When Bi impurity in NiSi (Pnma) (rich limits from the elemental reference phases or the onset of spontaneous vacancy formation, neglecting secondary compound phases) is calculated with optB86b-vdW on r2SCAN geometries (remark: the same calculation in r2SCAN missed its lab check), the equilibrium activation energy of diffusion by Si vacancies, from its most stable site (Ni-rich) is 1.56 eV and the equilibrium activation energy of diffusion by Si vacancies, from its most stable site (Si-rich) is 2.54 eV. We ran optB86b-vdW on r2SCAN geometries on Ge impurity in WSi2 (I4/mmm) (rich limits from the elemental reference phases or the onset of spontaneous vacancy formation, neglecting secondary compound phases) (remark: the same calculation in r2SCAN missed its lab check; may not be converged with the cell's size; this route is in doubt) and found that its equilibrium activation energy of diffusion by Si vacancies, from its most stable site (W-rich) is 2.02 eV and its equilibrium activation energy of diffusion by Si vacancies, from its most stable site (Si-rich) is 2.48 eV. We ran RPBE on r2SCAN geometries on La impurity in TaSi2 (P6222) (rich limits from the elemental reference phases or the onset of spontaneous vacancy formation, neglecting secondary compound phases) (remark: the same calculation in r2SCAN missed its lab check) and found that its equilibrium activation energy of diffusion by Si vacancies, from its most stable site (Ta-rich) is 1.62 eV and its equilibrium activation energy of diffusion by Si vacancies, from its most stable site (Si-rich) is 4.29 eV. When Al impurity in TiSi (Pnma) (rich limits from the elemental reference phases or the onset of spontaneous vacancy formation, neglecting secondary compound phases) is calculated with optB86b-vdW on r2SCAN geometries (remark: the same calculation in r2SCAN missed its lab check), the equilibrium activation energy of diffusion by Si vacancies, from its most stable site (Ti-rich) is 4.08 eV and the equilibrium activation energy of diffusion by Si vacancies, from its most stable site (Si-rich) is 5.63 eV.